Relaxed structures from a DFT study of interstitial Ti at the 90° Shockley partial in Si (Fd-3m)

They can include metastable forms and reference structures, such as a clean host or a free molecule. Learned potentials proposed many of the starting structures, and made any amorphous part.

The defect in the dipole's cell (Si576Ti, charge +2, net moment 2 μB), relaxed in r2SCAN:
577
Lattice="18.8433 -18.9121 -0.0004 21.0148 18.9121 -0.0003 0 0 15.3992" pbc="T T T"
Si 16.463 -12.989 0.039
Si 23.087 -13 0.046
Si 18.677 -12.211 0.037
Si 25.26 -12.167 0.041
Si 18.63 -9.854 0
Si 11.952 -9.812 0.026
Si 7.475 -6.652 0.047
Si 9.706 -5.784 0.045
Si 31.734 -2.811 0.044
Si 30.869 3.502 0.015
Si 30.786 5.882 0.029
Si 33.006 6.716 0.035
Si 26.261 9.061 0.001
Si 28.5 9.862 0.029
Si 15.161 12.179 0.02
Si 21.754 12.207 0.03
Si 17.337 13.003 0.027
Si 23.969 12.992 0.042
Si 21.014 -16.158 0.093
Si 16.572 -15.347 0.074
Si 9.693 -3.369 0.068
Si 5.066 -2.752 0.102
Si 25.801 -0.577 0.146
Si 35.376 2.767 0.078
Si 8.652 2.894 0.13
Si 4.347 3.561 0.099
Si 17.241 15.356 0.068
Si 23.871 15.353 0.081
Si 19.419 16.16 0.079
Si 31.489 -0.448 0.155
Si 37.952 -0.395 0.164
Si 2.485 0.397 0.179
Si 35.695 0.409 0.2
Si 4.741 -0.397 0.254
Si 9.093 0.616 0.534
Si 27.945 -0.647 1.323
Si 11.362 0.629 1.431
Si 15.738 -0.395 1.702
Si 13.142 -3.471 1.83
Si 28.487 -2.903 1.772
Si 15.441 -2.74 1.831
Si 22.305 -0.409 1.83
Si 18 0.395 1.776
Si 24.519 0.39 1.842
Si 18.284 2.743 1.827
Si 11.78 2.911 1.789
Si 27.303 3.438 1.81
Si 20.521 3.547 1.849
Si 13.993 3.6 1.81
Si 14.054 5.939 1.846
Si 21.929 -9.874 1.927
Si 15.296 -9.835 1.928
Si 28.519 -9.802 1.872
Si 17.525 -9.06 1.922
Si 24.122 -9.083 1.921
Si 24.115 -6.752 1.893
Si 30.725 -6.779 1.855
Si 17.545 -6.698 1.886
Si 26.319 -6.024 1.879
Si 13.083 -5.851 1.882
Si 19.774 -5.917 1.884
Si 32.891 -5.941 1.928
Si 26.333 -3.716 1.862
Si 19.864 -3.559 1.855
Si 22.091 -2.763 1.859
Si 24.978 2.715 1.852
Si 27.361 5.837 1.87
Si 20.632 5.906 1.876
Si 29.612 6.635 1.947
Si 16.259 6.707 1.869
Si 22.866 6.692 1.889
Si 9.688 6.794 1.866
Si 16.278 9.052 1.9
Si 22.901 9.057 1.917
Si 11.898 9.815 1.864
Si 25.131 9.843 1.931
Si 18.476 9.854 1.913
Si 18.438 12.209 1.946
Si 17.701 -16.148 2.007
Si 19.897 -15.36 2.01
Si 13.107 -13.001 1.971
Si 19.785 -13.008 1.969
Si 15.332 -12.204 1.961
Si 21.981 -12.221 1.967
Si 10.819 -9.018 1.954
Si 10.825 -6.615 1.959
Si 6.318 -5.888 1.977
Si 32.821 -3.594 1.97
Si 6.245 -3.516 2.014
Si 34.97 -2.752 1.992
Si 8.465 -2.65 2.028
Si 31.976 2.703 2.001
Si 5.444 2.762 2.035
Si 34.204 3.541 1.994
Si 7.573 3.654 2.043
Si 7.511 5.986 1.973
Si 29.614 9.04 1.953
Si 25.108 12.215 1.962
Si 20.637 12.998 1.959
Si 20.533 15.354 1.998
Si 22.731 16.145 2.012
Si 1.414 -0.407 2.096
Si 34.546 -0.413 2.109
Si 39.021 0.405 2.081
Si 32.221 0.343 2.236
Si 5.809 0.416 2.204
Si 8.089 -0.313 2.393
Si 12.376 -0.303 3.426
Si 27.755 0.34 3.483
Si 14.669 0.409 3.606
Si 29.595 -3.709 3.706
Si 12.022 -2.644 3.747
Si 19.039 -0.406 3.726
Si 14.999 2.752 3.728
Si 10.78 3.758 3.74
Si 25.221 -9.842 3.85
Si 20.844 -9.067 3.847
Si 27.421 -9.074 3.808
Si 14.167 -9.049 3.848
Si 27.413 -6.76 3.8
Si 14.189 -6.669 3.812
Si 20.858 -6.711 3.815
Si 29.613 -6.027 3.75
Si 16.441 -5.907 3.806
Si 23.068 -5.918 3.812
Si 23.149 -3.565 3.787
Si 16.531 -3.544 3.767
Si 18.788 -2.759 3.776
Si 25.358 -2.779 3.766
Si 25.541 -0.417 3.762
Si 21.276 0.407 3.759
Si 28.366 2.644 3.757
Si 21.604 2.752 3.771
Si 17.222 3.54 3.756
Si 23.872 3.54 3.776
Si 17.325 5.897 3.789
Si 23.977 5.902 3.808
Si 10.784 6.063 3.779
Si 13 6.745 3.776
Si 19.54 6.697 3.804
Si 26.235 6.658 3.805
Si 26.263 9.045 3.843
Si 12.998 9.067 3.789
Si 19.571 9.056 3.833
Si 21.787 9.844 3.846
Si 15.191 9.852 3.82
Si 15.153 12.193 3.849
Si 21.013 -16.161 3.942
Si 16.563 -15.352 3.923
Si 16.46 -12.993 3.89
Si 23.085 -13.004 3.898
Si 18.675 -12.211 3.888
Si 25.258 -12.173 3.894
Si 18.631 -9.853 3.852
Si 11.928 -9.848 3.877
Si 7.475 -6.655 3.896
Si 9.704 -5.785 3.895
Si 9.694 -3.371 3.918
Si 31.735 -2.865 3.916
Si 35.364 2.761 3.928
Si 30.716 3.377 3.892
Si 4.346 3.557 3.949
Si 30.716 5.796 3.885
Si 32.951 6.665 3.888
Si 28.496 9.859 3.877
Si 21.754 12.205 3.878
Si 17.333 13.005 3.871
Si 23.969 12.991 3.891
Si 17.23 15.358 3.911
Si 23.872 15.351 3.93
Si 19.41 16.158 3.923
Si 5.067 -2.753 3.951
Si 37.916 -0.4 3.988
Si 2.485 0.395 4.026
Si 35.64 0.398 4.019
Si 8.655 2.894 3.98
Si 4.742 -0.398 4.103
Si 31.246 -0.59 4.257
Si 9.098 0.616 4.384
Si 28.989 -0.632 5.195
Si 11.367 0.63 5.282
Si 28.608 -2.903 5.631
Si 15.73 -0.394 5.565
Si 17.986 0.397 5.646
Si 11.782 2.911 5.64
Si 28.521 -9.809 5.727
Si 30.719 -6.768 5.688
Si 17.544 -6.699 5.736
Si 24.148 -6.713 5.735
Si 13.08 -5.853 5.732
Si 19.774 -5.913 5.735
Si 26.351 -5.944 5.713
Si 19.869 -3.555 5.706
Si 26.401 -3.607 5.682
Si 13.14 -3.472 5.682
Si 22.098 -2.753 5.708
Si 15.438 -2.74 5.686
Si 22.332 -0.401 5.685
Si 24.559 0.41 5.694
Si 18.284 2.744 5.682
Si 24.955 2.745 5.707
Si 20.523 3.549 5.7
Si 27.255 3.489 5.688
Si 13.996 3.6 5.662
Si 14.055 5.94 5.696
Si 20.633 5.907 5.727
Si 27.338 5.865 5.736
Si 16.26 6.709 5.716
Si 22.867 6.694 5.737
Si 9.69 6.789 5.719
Si 16.278 9.056 5.742
Si 11.895 9.823 5.707
Si 13.097 -13.013 5.815
Si 19.79 -13.002 5.817
Si 15.323 -12.209 5.807
Si 21.987 -12.21 5.815
Si 21.942 -9.857 5.776
Si 15.292 -9.84 5.777
Si 17.522 -9.061 5.771
Si 24.137 -9.055 5.769
Si 10.814 -9.022 5.803
Si 10.824 -6.618 5.808
Si 32.902 -5.974 5.784
Si 6.318 -5.889 5.826
Si 32.837 -3.643 5.824
Si 34.973 -2.76 5.842
Si 31.962 2.667 5.837
Si 34.186 3.53 5.838
Si 7.512 5.983 5.824
Si 29.596 6.633 5.799
Si 29.611 9.037 5.802
Si 22.901 9.056 5.767
Si 25.134 9.834 5.775
Si 18.477 9.852 5.761
Si 18.437 12.207 5.791
Si 25.109 12.208 5.809
Si 20.637 12.996 5.806
Si 20.532 15.353 5.842
Si 17.702 -16.147 5.852
Si 19.899 -15.356 5.857
Si 6.245 -3.518 5.863
Si 8.465 -2.651 5.877
Si 1.403 -0.409 5.934
Si 39.002 0.402 5.909
Si 5.446 2.761 5.883
Si 7.574 3.653 5.892
Si 22.73 16.144 5.858
Si 34.6 -0.414 5.979
Si 5.814 0.416 6.049
Si 32.313 0.322 6.111
Si 8.092 -0.314 6.24
Si 28.024 0.32 7.239
Si 12.374 -0.303 7.283
Si 25.742 -0.411 7.517
Si 14.668 0.41 7.467
Si 27.417 -6.736 7.637
Si 29.632 -6.051 7.615
Si 29.642 -3.745 7.57
Si 16.537 -3.541 7.618
Si 23.184 -3.545 7.625
Si 18.796 -2.755 7.627
Si 25.404 -2.753 7.602
Si 12.02 -2.644 7.598
Si 19.059 -0.404 7.583
Si 21.307 0.407 7.616
Si 28.41 2.653 7.582
Si 15.001 2.754 7.582
Si 21.603 2.756 7.628
Si 17.225 3.543 7.611
Si 23.863 3.552 7.632
Si 10.778 3.755 7.591
Si 17.326 5.901 7.641
Si 10.783 6.059 7.631
Si 12.998 6.75 7.623
Si 12.996 9.073 7.635
Si 16.464 -12.989 7.735
Si 23.089 -13 7.745
Si 18.679 -12.205 7.735
Si 25.26 -12.167 7.741
Si 11.932 -9.843 7.725
Si 18.638 -9.846 7.699
Si 25.225 -9.835 7.696
Si 20.852 -9.057 7.695
Si 27.42 -9.057 7.652
Si 14.17 -9.046 7.697
Si 7.474 -6.654 7.746
Si 14.192 -6.666 7.662
Si 20.874 -6.7 7.661
Si 16.444 -5.903 7.656
Si 23.088 -5.901 7.655
Si 9.703 -5.785 7.744
Si 30.739 3.39 7.732
Si 30.728 5.804 7.727
Si 23.972 5.911 7.666
Si 19.544 6.695 7.657
Si 26.226 6.674 7.667
Si 32.958 6.671 7.735
Si 19.572 9.054 7.684
Si 26.259 9.054 7.702
Si 15.196 9.837 7.672
Si 21.789 9.839 7.699
Si 28.495 9.86 7.726
Si 15.164 12.169 7.702
Si 21.755 12.201 7.728
Si 17.339 12.999 7.72
Si 23.971 12.985 7.739
Si 21.017 -16.158 7.787
Si 16.568 -15.347 7.767
Si 9.692 -3.37 7.768
Si 31.779 -2.898 7.776
Si 5.066 -2.754 7.798
Si 37.95 -0.397 7.844
Si 35.372 2.761 7.767
Si 8.652 2.894 7.83
Si 4.349 3.561 7.796
Si 23.872 15.347 7.776
Si 17.241 15.351 7.757
Si 19.419 16.156 7.771
Si 4.744 -0.398 7.943
Si 2.49 0.397 7.86
Si 35.691 0.403 7.874
Si 31.36 -0.614 8.122
Si 9.091 0.616 8.234
Si 29.104 -0.65 9.051
Si 11.356 0.63 9.133
Si 15.746 -0.394 9.421
Si 26.425 -3.592 9.527
Si 13.141 -3.47 9.531
Si 19.892 -3.546 9.55
Si 28.641 -2.91 9.484
Si 15.44 -2.739 9.534
Si 22.13 -2.746 9.548
Si 22.436 -0.4 9.512
Si 18.013 0.396 9.505
Si 24.707 0.409 9.482
Si 18.289 2.745 9.538
Si 24.988 2.749 9.542
Si 11.779 2.91 9.491
Si 27.283 3.477 9.518
Si 13.991 3.605 9.51
Si 14.052 5.946 9.546
Si 21.948 -9.85 9.623
Si 15.3 -9.832 9.624
Si 28.519 -9.8 9.573
Si 17.531 -9.053 9.619
Si 24.144 -9.047 9.617
Si 30.733 -6.781 9.551
Si 17.555 -6.691 9.583
Si 24.159 -6.703 9.581
Si 32.919 -5.994 9.637
Si 19.789 -5.905 9.581
Si 26.364 -5.932 9.562
Si 13.082 -5.85 9.581
Si 20.53 3.544 9.56
Si 20.635 5.904 9.585
Si 27.357 5.86 9.581
Si 29.61 6.64 9.642
Si 16.258 6.71 9.568
Si 22.871 6.686 9.6
Si 9.688 6.795 9.566
Si 29.615 9.043 9.649
Si 16.278 9.054 9.598
Si 22.901 9.053 9.626
Si 11.9 9.813 9.564
Si 25.132 9.836 9.633
Si 18.477 9.851 9.61
Si 18.441 12.204 9.641
Si 17.715 -16.142 9.695
Si 19.909 -15.35 9.703
Si 13.109 -13.002 9.66
Si 19.797 -12.995 9.664
Si 15.335 -12.201 9.655
Si 21.993 -12.204 9.663
Si 10.819 -9.017 9.65
Si 10.825 -6.614 9.657
Si 6.316 -5.887 9.675
Si 32.876 -3.668 9.678
Si 6.242 -3.516 9.713
Si 35 -2.765 9.694
Si 8.462 -2.65 9.727
Si 39.054 0.412 9.747
Si 31.991 2.679 9.674
Si 5.442 2.762 9.733
Si 34.211 3.541 9.682
Si 7.571 3.655 9.742
Si 7.511 5.986 9.672
Si 25.107 12.21 9.664
Si 20.64 12.995 9.655
Si 20.537 15.35 9.69
Si 22.734 16.143 9.706
Si 1.434 -0.406 9.777
Si 34.662 -0.413 9.829
Si 5.803 0.415 9.9
Si 32.392 0.339 9.953
Si 8.083 -0.314 10.091
Si 12.368 -0.302 11.127
Si 28.139 0.324 11.068
Si 14.658 0.412 11.306
Si 29.66 -3.741 11.428
Si 12.019 -2.643 11.446
Si 19.115 -0.407 11.434
Si 25.813 -0.43 11.375
Si 28.479 2.692 11.421
Si 14.996 2.755 11.428
Si 10.776 3.758 11.439
Si 18.644 -9.84 11.548
Si 25.226 -9.832 11.545
Si 20.858 -9.053 11.544
Si 27.421 -9.053 11.501
Si 14.179 -9.038 11.545
Si 14.197 -6.659 11.509
Si 20.88 -6.696 11.509
Si 27.42 -6.732 11.488
Si 29.638 -6.05 11.471
Si 16.451 -5.899 11.502
Si 23.097 -5.9 11.504
Si 16.543 -3.537 11.462
Si 23.194 -3.544 11.472
Si 18.806 -2.754 11.468
Si 25.423 -2.765 11.464
Si 21.401 0.394 11.459
Si 21.627 2.747 11.484
Si 17.218 3.546 11.458
Si 23.898 3.517 11.482
Si 17.322 5.902 11.491
Si 23.986 5.89 11.526
Si 10.782 6.062 11.478
Si 12.997 6.75 11.477
Si 19.538 6.7 11.506
Si 26.239 6.657 11.514
Si 12.997 9.072 11.494
Si 19.569 9.059 11.535
Si 15.196 9.84 11.53
Si 21.785 9.846 11.549
Si 21.014 -16.157 11.64
Si 16.591 -15.336 11.614
Si 16.477 -12.979 11.583
Si 23.087 -12.999 11.595
Si 18.689 -12.198 11.583
Si 25.26 -12.166 11.591
Si 11.94 -9.831 11.572
Si 7.473 -6.65 11.595
Si 9.704 -5.783 11.593
Si 9.691 -3.369 11.617
Si 31.809 -2.913 11.612
Si 35.402 2.774 11.609
Si 30.8 3.42 11.58
Si 4.346 3.561 11.647
Si 30.747 5.828 11.571
Si 32.978 6.686 11.582
Si 26.265 9.049 11.556
Si 28.499 9.864 11.573
Si 15.167 12.173 11.567
Si 21.753 12.207 11.58
Si 17.345 12.994 11.572
Si 23.968 12.993 11.591
Si 17.253 15.343 11.611
Si 23.87 15.353 11.629
Si 19.429 16.155 11.621
Si 5.065 -2.752 11.65
Si 38.012 -0.393 11.674
Si 2.482 0.397 11.724
Si 35.789 0.424 11.687
Si 8.651 2.894 11.679
Si 4.739 -0.397 11.802
Si 31.457 -0.616 11.925
Si 9.089 0.616 12.083
Si 29.274 -0.671 12.95
Si 11.356 0.63 12.981
Si 15.738 -0.393 13.25
Si 28.648 -2.904 13.342
Si 18 0.397 13.322
Si 11.777 2.911 13.339
Si 28.52 -9.801 13.421
Si 30.727 -6.766 13.416
Si 17.554 -6.69 13.432
Si 24.159 -6.703 13.435
Si 19.787 -5.911 13.43
Si 26.367 -5.929 13.414
Si 13.086 -5.847 13.429
Si 19.879 -3.552 13.397
Si 26.421 -3.585 13.4
Si 13.143 -3.468 13.378
Si 22.124 -2.778 13.401
Si 15.442 -2.738 13.379
Si 22.459 -0.436 13.409
Ti 27.285 0.98 13.423
Si 18.286 2.745 13.378
Si 24.995 2.735 13.433
Si 20.525 3.549 13.397
Si 27.342 3.528 13.386
Si 13.99 3.602 13.36
Si 14.052 5.941 13.396
Si 20.631 5.908 13.426
Si 16.257 6.709 13.42
Si 22.866 6.692 13.44
Si 9.689 6.795 13.415
Si 11.898 9.824 13.419
Si 13.129 -12.981 13.509
Si 19.793 -12.997 13.517
Si 15.35 -12.189 13.503
Si 21.991 -12.205 13.514
Si 21.947 -9.852 13.474
Si 15.305 -9.823 13.474
Si 17.535 -9.051 13.468
Si 10.827 -9.009 13.5
Si 24.145 -9.047 13.467
Si 10.828 -6.609 13.506
Si 32.913 -5.974 13.498
Si 6.317 -5.888 13.526
Si 34.999 -2.769 13.539
Si 24.787 0.333 13.452
Si 32.049 2.712 13.508
Si 34.252 3.567 13.526
Si 27.378 5.913 13.461
Si 7.511 5.986 13.522
Si 29.644 6.66 13.495
Si 16.278 9.054 13.453
Si 22.9 9.057 13.469
Si 29.62 9.06 13.498
Si 25.131 9.841 13.479
Si 18.476 9.854 13.464
Si 18.44 12.208 13.498
Si 25.107 12.214 13.511
Si 20.638 13 13.51
Si 20.535 15.356 13.548
Si 17.707 -16.143 13.554
Si 19.904 -15.353 13.558
Si 32.856 -3.642 13.551
Si 6.243 -3.516 13.564
Si 8.463 -2.65 13.577
Si 1.415 -0.404 13.646
Si 34.783 -0.404 13.618
Si 39.023 0.408 13.628
Si 5.443 2.763 13.584
Si 7.571 3.655 13.592
Si 22.733 16.147 13.562
Si 32.584 0.392 13.685
Si 5.806 0.416 13.753
Si 8.085 -0.314 13.942
Si 12.373 -0.302 14.974
Si 19.065 -0.407 15.25
Si 14.666 0.409 15.151
Si 29.297 0.368 15.155
Si 27.423 -9.056 15.348
Si 27.417 -6.735 15.342
Si 29.628 -6.021 15.334
Si 29.616 -3.702 15.311
Si 23.128 -3.601 15.338
Si 16.54 -3.536 15.311
Si 25.336 -2.863 15.337
Si 18.8 -2.756 15.318
Si 12.021 -2.644 15.295
Si 21.319 0.405 15.285
Si 28.62 2.689 15.319
Si 14.998 2.753 15.276
Si 21.607 2.754 15.319
Si 17.221 3.542 15.304
Si 10.776 3.758 15.29
Si 17.323 5.899 15.339
Si 10.782 6.062 15.328
Si 12.998 6.746 15.325
Si 12.998 9.067 15.341
Si 25.225 -9.833 15.396
Si 20.843 -9.074 15.395
Si 14.187 -9.028 15.396
Si 14.2 -6.653 15.36
Si 20.854 -6.722 15.362
Si 16.452 -5.897 15.352
Si 23.065 -5.944 15.36
Si 23.874 3.534 15.352
Si 23.975 5.902 15.358
Si 19.539 6.698 15.354
Si 26.225 6.677 15.382
Si 19.571 9.057 15.385
Si 15.194 9.843 15.381
Si 21.786 9.846 15.397
